Computed values

At the r²SCAN level, one impact of a neutral 25 eV He atom on bare W(100) (incident along the normal, on a line that passes 0.19 Å from W 1.5 Å below the top and 0.21 Å from W 4.7 Å below the top, slab at 0 K, at the moment of the greatest force on the projectile) (remark: not checked against measurements; one trajectory, not a mean) shows a potential energy referenced to the undisturbed surface and a distant projectile of 23.40 eV.